Fd-3m HfMo2(100) on I4/mmm Na3PaF8(001) / r2SCAN+rVV10 / shortest film–substrate distance 2.31 Å / dipole-induced potential shift at the interface 2.44 eV
cubic Y<sub>3</sub>Al<sub>5</sub>O<sub>12</sub>(100) with a face-centered cubic Pd(100) overlayer / r2SCAN+rVV10 / shortest film–substrate distance 2.03 Å / dipole-induced potential shift at the interface 0.83 eV
rhombohedral NaYS<sub>2</sub>(10-14) with a NaCl-type GdSb(100) overlayer / r2SCAN+rVV10 / shortest film–substrate distance 2.95 Å / dipole-induced potential shift at the interface 0.48 eV
cubic PbS(100) with an orthorhombic FeB(110) overlayer / r2SCAN+rVV10 / shortest film–substrate distance 1.89 Å / dipole-induced potential shift at the interface 0.79 eV